First-principles data

1. baddeleyite-type HfO2, Vac(Hf) center, charge -1, spin 1/2, about C1 symmetry, nucleus: Hf with 7 O at 2.04 to 2.36 Å, 3.3 Å from the atom with the most spin: PBEsol on HSE06 geometries (remark: the state is in doubt; the isotropic part lacks core polarization) ¹⁷⁷Hf isotropic hyperfine parameter a_iso -3.69 MHz, ¹⁷⁷Hf dipolar HFC A_dip (A∥ = A_iso + 2A_dip) 0.19 MHz